Simulation summary

formula  space group  system  method  remark  result
the reaction Mo(CH2CHCH2)Cp(CO)2* → Mo(cyclo[CCHCHCHCH])(CH2CHCH2)(CO)2* + H* on Mo(110) precovered with 9.1 CO per nm²  -  1.75 nm² cell  RPBE//rev-vdW-DF2  the barrier may be far too high, as the path may not begin at the reactant's lowest pose  transition-state energy relative to that on the clean surface, both referenced to the gas phase 4.95 eV
parallel bilayer of GaSe-type AlSe on ZrS2 in AbC CaaC stacking  -  stacking notation starts at the bottom, capitals mark anions, common in-plane lattice imposed on the layers  rev-vdW-DF2  not checked against measurements; sensitive to the choice of valence shells  energy relative to AbC AbbA stacking 72.04 meV per unit cell; spacing of the atomic planes bounding the van der Waals gap 3.628 Å
wurtzite AlN  P63mc  Os on Al's site, charge 0, spin 1/2, about Cs symmetry, nucleus: N with 3 Al at 1.86 to 1.88 Å and 1 Os at 2.00 Å, 2.0 Å from the atom with the most spin  DFT-HSE06  -  a_iso(¹⁴N) 2.96 MHz; nitrogen-14 anisotropic hyperfine parameter (A∥ − a)/2 3.07 MHz; ¹⁴N NQCC -1.21 MHz; EFG asymmetry parameter η 0.11; net spin within the atom's Voronoi cell 0.048 electrons; integrated s spin density inside the atomic PAW sphere 0.001 electrons
monoclinic HfO2  P21/c  In on Hf's site next to Ta on Hf's site, charge -1, spin 1/2, about C1 symmetry, nucleus: O with 1 Hf at 2.01 Å, 1 Ta at 2.01 Å and 1 In at 2.24 Å, 2.01 Å from the atom with the most spin  r2SCAN on HSE06 geometries  the sign means little, as η is near 1  oxygen-17 quadrupole coupling constant (QCC) 1.24 MHz
amorphous In-Ga-Zn oxide (In:Ga:Zn = 2:3:1)  -  O atom (bonded to 1 In and 2 Ga; 3.85 Å from the defect) at an O vacancy (charge 0; the missing O was bonded to 2 In, 1 Ga and 1 Zn; nearest metals In at 1.9 Å, Ga at 2.2 Å, Zn at 2.4 Å, In at 2.8 Å and Ga at 3.5 Å)  LAK on r2SCAN geometries  such values missed their lab check; a learned potential made the glass  NQCC C_Q for ¹⁷O 5.03 MHz
amorphous mixed oxide of indium, gallium and zinc in the atomic proportions 2:1:3  -  Zn atom (bonded to 4 O; 2.40 Å from the defect) at an O vacancy (charge +2; the missing O was bonded to 2 Ga and 2 Zn; nearest metals Ga at 1.9 Å, Zn at 2.4 Å, Ga at 2.4 Å, Zn at 2.5 Å and Zn at 3.6 Å)  HSE06 on r2SCAN geometries  such values missed their lab check; a learned potential made the glass; includes a lasting rearrangement of the glass  QCC C_Q for Zn-67 -22.2 MHz
bare W(110)  -  ordered monolayer of the carboxylic acid C7HF5O2 (R-COOH → RCOO* + ½ H2, R = pentafluorophenyl), 3.54 molecules per nm², 2 per cell  optB88-vdW on rev-vdW-DF2 geometries  this kind of calculation missed its lab check; such changes were mostly too negative; noisy by about 0.05 eV; a carboxylate has bent over, and binds through its carbon too  work function shift relative to the uncoated surface 0.00 eV
rutile SnO2  P42/mnm  Ga on Sn's site next to In on Sn's site, charge -1, spin 1/2, about Cs symmetry  r2SCAN on HSE06 geometries  -  N↑ − N↓ summed over all Ga atoms -0.01 electrons; N↑ − N↓ summed over all In atoms -0.01 electrons; N↑ − N↓ summed over all O atoms 1.03 electrons; N↑ − N↓ summed over all Sn atoms -0.01 electrons